## Fe$_{2}$MnRh$_{3}$ (P4/mmm)
r2SCAN results
unscreened Drude plasma frequency ħω_p: 4.76 eV
lowest bare plasma energy over all polarisations: 4.55 eV
opaque-surface solar absorptance α$_{sol}$: 42 %
fraction of daylight transmitted by a 10-nm-thick film: 13 %
hyperbolic bandwidth: 0.00 eV
average interband ε₂ between 800 and 2500 nm: 20

## Au4Zn3 (I4/mmm)
r2SCAN results
unscreened Drude plasma frequency ħω_p: 7.65 eV
lowest bare plasma energy over all polarisations: 7.03 eV
localized surface plasmon resonance quality factor −ε$_{1}$/ε$_{2}$ at 633 nm: 2.3
opaque-surface solar absorptance α$_{sol}$: 18 %
fraction of daylight transmitted by a 10-nm-thick film: 33 %
hyperbolic bandwidth: 0.00 eV

## HfZrCSe (P63mc)
r2SCAN results
unscreened Drude plasma frequency ħω_p: 3.08 eV
lowest bare plasma energy over all polarisations: 2.38 eV
lowest volume plasmon energy E$_{p}$: 20.35 eV
localized surface plasmon resonance quality factor −ε$_{1}$/ε$_{2}$ at 633 nm: 0.16
opaque-surface solar absorptance α$_{sol}$: 49 %
fraction of daylight transmitted by a 10-nm-thick film: 43 %

## Mg$_{8}$PdRh$_{2}$ (C2/m)
r2SCAN results
unscreened Drude plasma frequency ħω_p: 4.97 eV
lowest bare plasma energy over all polarisations: 4.71 eV
lowest volume plasmon energy E$_{p}$: 12.71 eV
localized surface plasmon resonance quality factor −ε$_{1}$/ε$_{2}$ at 633 nm: 0.41
opaque-surface solar absorptance α$_{sol}$: 34 %
fraction of daylight transmitted by a 10-nm-thick film: 31 %

## Bi$_{3}$GePt$_{2}$ (Pm)
r2SCAN+rVV10 results
unscreened Drude plasma frequency ħω_p: 4.49 eV
lowest bare plasma energy over all polarisations: 3.55 eV
lowest volume plasmon energy E$_{p}$: 16.26 eV
opaque-surface solar absorptance α$_{sol}$: 38 %
fraction of daylight transmitted by a 10-nm-thick film: 15 %
hyperbolic bandwidth: 0.00 eV

## Pt3Bi2Sb (Cmcm)
r2SCAN results
unscreened Drude plasma frequency ħω_p: 5.74 eV
lowest bare plasma energy over all polarisations: 5.61 eV
lowest volume plasmon energy E$_{p}$: 13.58 eV
localized surface plasmon resonance quality factor −ε$_{1}$/ε$_{2}$ at 633 nm: 0.95
opaque-surface solar absorptance α$_{sol}$: 28 %
fraction of daylight transmitted by a 10-nm-thick film: 25 %

## Mg3Pd4Ga2 (P-3m1)
r2SCAN results
unscreened Drude plasma frequency ħω_p: 6.54 eV
lowest bare plasma energy over all polarisations: 5.42 eV
lowest volume plasmon energy E$_{p}$: 14.63 eV
localized surface plasmon resonance quality factor −ε$_{1}$/ε$_{2}$ at 633 nm: 1.3
opaque-surface solar absorptance α$_{sol}$: 29 %
fraction of daylight transmitted by a 10-nm-thick film: 55 %

## YScCuZn (F-43m)
r2SCAN results
unscreened Drude plasma frequency ħω_p: 4.56 eV
lowest volume plasmon energy E$_{p}$: 12.63 eV
localized surface plasmon resonance quality factor −ε$_{1}$/ε$_{2}$ at 633 nm: 0.30
opaque-surface solar absorptance α$_{sol}$: 46 %
fraction of daylight transmitted by a 10-nm-thick film: 45 %
average interband ε₂ between 800 and 2500 nm: 21

## AgDySb$_{2}$ (P4/nmm)
r2SCAN results
unscreened Drude plasma frequency ħω_p: 4.63 eV
lowest bare plasma energy over all polarisations: 2.00 eV
lowest volume plasmon energy E$_{p}$: 15.04 eV
opaque-surface solar absorptance α$_{sol}$: 46 %
fraction of daylight transmitted by a 10-nm-thick film: 28 %
hyperbolic bandwidth: 0.48 eV

## Ag$_{8}$Ga$_{2}$In (C2/m)
r2SCAN results
unscreened Drude plasma frequency ħω_p: 7.04 eV
lowest bare plasma energy over all polarisations: 6.75 eV
lowest volume plasmon energy E$_{p}$: 8.90 eV
localized surface plasmon resonance quality factor −ε$_{1}$/ε$_{2}$ at 633 nm: 1.3
opaque-surface solar absorptance α$_{sol}$: 20 %
fraction of daylight transmitted by a 10-nm-thick film: 28 %

## Ge$_{2}$Ta (P4/nmm)
r2SCAN results
unscreened Drude plasma frequency ħω_p: 4.34 eV
lowest bare plasma energy over all polarisations: 2.54 eV
lowest volume plasmon energy E$_{p}$: 18.97 eV
opaque-surface solar absorptance α$_{sol}$: 53 %
fraction of daylight transmitted by a 10-nm-thick film: 31 %
hyperbolic bandwidth: 0.00 eV

## La$_{2}$RuZn$_{3}$ (R$\bar{3}$m)
r2SCAN results
unscreened Drude plasma frequency ħω_p: 4.24 eV
lowest bare plasma energy over all polarisations: 3.64 eV
lowest volume plasmon energy E$_{p}$: 12.08 eV
localized surface plasmon resonance quality factor −ε$_{1}$/ε$_{2}$ at 633 nm: 0.15
opaque-surface solar absorptance α$_{sol}$: 36 %
fraction of daylight transmitted by a 10-nm-thick film: 19 %